Computed values

## Ba<sub>2</sub>Mn(HPO<sub>4</sub>)<sub>2</sub>(H<sub>2</sub>PO<sub>4</sub>)<sub>2</sub> (P2<sub>1</sub>/c)
r2SCAN+U+rVV10 results
E<sub>f</sub>: -2.3 eV/atom